When NH4HPCl3 (space group P-1, No. 2) (element: Cl) is calculated with r²SCAN+D4, the Cl EFG V_zz is 26.59 10²¹ V/m², the Cl quadrupolar asymmetry parameter η_Q is 0.15, the ³⁵Cl NQCC is 52.53 MHz and the ν_NQR(³⁵Cl) is 26.36 MHz. We ran r²SCAN+D4 on SOCl2·H2O (space group P2_1, No. 4) (element: Cl) and found that its Cl EFG V_zz is 31.06 10²¹ V/m², its Cl quadrupolar asymmetry parameter η_Q is 0.01, its ³⁵Cl NQCC is 61.36 MHz and its ν_NQR(³⁵Cl) is 30.68 MHz.